Calculated properties

Within PBE+D3(BJ), Sb2SSeTe in R3m (remark: without LO-TO splitting) is found to have a highest-frequency Γ mode without LO–TO splitting of 212 cm^-1.
W2Mo2Se7Te in Pm was studied in GFN1-xTB (tight binding), where its calculated Eg^dir equals 1.160 eV.
Within DFT-r2SCAN, Y2GaSn2Sb in Amm2 is found to have an electronic density of states near the Fermi level (within about 0.2 eV) of 0.340 states/eV per atom.
RbK2Mn2F7 in I4/mmm ((001)-plane biaxial strain: +1%) was studied in PBE0 (remark: not the ground state), where its total magnetic moment per atom equals 0.83 μ_B/atom.
Within DFT (LDA), aleksite (PbBi2S2Te2) is found to have a formation enthalpy of -0.45 eV per atom.
Within DFT-PBE, BaPSe3 in P21/c (remark: doubtful: it includes the strain energy of another functional's geometry) is found to have a formation enthalpy of -1.01 eV per atom.
GaAlAsSb in P3m1 was studied in DFT-PBEsol, where its mean atomic volume equals 25.8 Å³/atom.
WMo7N8 in P3m1 (-0.5% biaxial strain in the (0001) plane) was studied in DFT (LDA), where its electronic density of states near the Fermi level (within about 0.4 eV) equals 0.387 states/eV per atom.